Al3B2As5 in I-4m2, (100) surface, 3.7 Å film by hybrid DFT (HSE06) -> theoretical smallest direct gap 2.146 eV
SnTe5, film, in (100) orientation,, thickness ≈ 11 Å, S substituted for the outermost Te by SOGGA -> density of states within about 0.2 eV of the Fermi level 0.422 states/eV per atom